Calculated properties

PET-OMat-S (machine-learned potential) predicts that the point defect V_Se[0] (next to 2 Ba, 1 Ca and 3 Sr) in CaSr2BaSe4 [P2/m] (32-atom supercell, referenced to the pure elements) has a formation energy E_f of 4.33 eV.
HSE06 hybrid DFT gives a two-dimensional crystal of BiSbTe3 [R3m] (layer number N = 1) (remark: doubtful) a conduction band minimum below the vacuum level of 4.24 eV.
HSE06 hybrid DFT predicts that a (001)-oriented surface of CdNaRbO2 [C2/c] (4.8 Å thick film) has a conduction band minimum below the vacuum level of 1.24 eV.
DFT (PBEsol) predicts that the point defect Sn_Cu[0] in a sheet of SnCu2Br6 (calculated in a cell of 36 atoms) has a computed largest gap near EF of 2.018 eV and a computed electronic gap between occupied and empty levels of 0.000 eV.
vdW-DF-cx predicts that the point defect Sb_Au in Au2Nb3 [I4/mmm] (substituted fraction x = 1/10) has a N(E) within ~0.4 eV of EF of 0.622 states/eV per atom.
HSE06 hybrid DFT gives vanadium incorporated on the Al sublattice in B20 AlPt (substituted fraction x = 1/32) a N(E) within ~0.4 eV of EF of 0.123 states/eV per atom.
PET-OMAD-S (machine-learned potential) predicts that PdK4As2 [R-3m] has a K0 of 17 GPa.
TASK gives a (110)-oriented surface of PbO2 [I4/m] (15.9 Å thick film) an E_vac − E_VBM of 7.95 eV.